[PBE+D3(BJ)] Mo3TaS6Se2 (P3m1), neutral Mo vacancy (site 3 of 3), 36-atom cell: DOS within ~0.4 eV of EF = 0.394 states/eV per atom
[DFT-PBEsol] Fe (R-3m, #166), Co_Fe, biaxial ε∥ = +4.5% on (111), 3.12% Co: cell length a = 4.115 Å, c-axis length = 2.375 Å, doped-site bond distance d_avg, averaged over the 8 nearest neighbours = 2.466 Å, volumetric strain based on volume per atom = 0.180 %
[DFT-PBE] NbSiC2 (P3m1, #156), (11-20)-oriented surface, 9.7 Å thick layer: DOS within ~0.2 eV of EF = 0.384 states/eV per atom
[PET-OMat-S (machine-learned potential)] Ag3Na5O4 (I4/mmm, #139), neutral Na_Ag (site 1 of 2), 24-atom simulation cell, with respect to the elemental phases: defect formation energy = -1.28 eV